formula  symmetry  case  theory  remark  distance between Sn and its nearest Si neighbour [Å]  radial force constant of the shortest Sn–Si pair [eV/Å²]  interatomic distance r between Sn and its 2nd–4th closest Si atoms [Å]  radial force constant kr between Sn and each of the 2nd to 4th closest neighbouring Si atoms [eV/Å²]
3C-silicon carbide  F-43m, No. 216  tin substituting for carbon (Sn_{C}), charge state +2, 2 unpaired electrons  r2SCAN meta-GGA  rough, as its electronic state depends on the k-points  2.29  18.1  2.35  11.6